{"compound": "PtSnS", "space_group": "P213", "system": "(001) surface, 9.2 Å film", "method": "DFT (PBEsol)", "ionization energy [eV]": 5.11}